- AlCs3Ge2O7 (C2/c): r2SCAN meta-GGA electron effective mass at 18° from the c axis 0.42 m₀, me* along b 0.43 m₀, conduction-band effective mass 18° off the bc-plane normal 0.46 m₀